DFT results

1. α-cristobalite SiO2(101) slab with single (Q3) silanols at a coverage of 4.9 nm⁻², surface O atom (bonded to Si, and to Ta of the adsorbate; 0.1 Å above the adsorbate-free surface's top heavy atom) beside the adsorbed product of the step O-Ta(NMe2)4* + H → O-Ta(NMe2)3(NMeCH2)* + H2 (earlier: Ta(NMe2)5 binds at O-H and loses NMe2 as HNMe2), θ = 0.61 nm⁻²: PBEsol ΔSCF on r2SCAN+rVV10 geometries (remark: its lab check passed, but had no case like this; the product may have lower forms) O 1s binding energy (referenced to the vacuum level of the adsorbate-free surface, calibrated to one measured line) 536.10 eV, binding energy offset of the oxygen 1s photoemission peak from the substrate's own peak -1.84 eV